crystal  space group  method  average frequency weighted by the Li partial VDOS [cm⁻¹]  average frequency weighted by the Mg partial VDOS [cm⁻¹]  average frequency weighted by the Br partial VDOS [cm⁻¹]
Li2MgBr4  Cmmm  DFT (r2SCAN)  204  220  99